Simulation summary

At the HSE06+D3 level, C4H6N6S3 [C2/c, No. 15] shows a calculated smallest direct gap of 2.939 eV.
According to DFT (r2SCAN), T′-La4Ni3O8 (P = 6 GPa) has a change in volume of -3.637 %.
At the DFT (PBEsol) level, FeCo8 [I4/mmm] (+2% uniaxial strain along [110]) shows a density of states within about 0.2 eV of the Fermi level of 1.056 states/eV per atom, a spin polarisation near the Fermi level of -69.18 %, a largest spin moment on one atom of 2.587 μB, an energy relative to the unstrained cell of 2.607 meV/atom and a uniaxial stress, positive in tension of 3.823 GPa.
According to hybrid DFT (HSE06), Li2HgSiSTe3 [Cm, No. 8] (remark: doubtful) has a mean electron mass of 0.18 electron masses.
According to SevenNet-0 (machine-learned potential), Hf3Mn2Pd [P4/mmm, No. 123] (biaxial ε_∥ = +1%, (110) plane) has an energy relative to the unstrained cell of 1.645 meV/atom and a mean in-plane stress, positive in tension of 1.572 GPa.
At the DFT (PBEsol) level, FeNi5 [P4/mmm, No. 123] shows an elastic constant C13 of 178.0 GPa, an elastic constant C33 of 323.3 GPa, an elastic constant C44 of 147.8 GPa, a largest spin moment on one atom of 2.572 μB, a Poisson's ratio (Hill average) of 0.295 and a longitudinal speed of sound in a polycrystal of 6.291 km/s.
At the TM level, chalcopyrite ZnGeAs2 [I-42d, No. 122] (+2.4% uniaxial deformation along [100]) shows a calculated band gap of 0.34 eV. Experiment gives unstrained ZnGeAs2 (chalcopyrite, I-42d) a band gap of 1.15 eV (at Γ).
At the PBEsol+DMFT level, LiMgFeO3 [Imm2, No. 44] (+1.5% uniaxial deformation along [001], cell otherwise fixed) shows a largest lasting moment of a d shell in the paramagnet of 4.706 μB and a largest instantaneous moment of a d shell of 4.732 μB.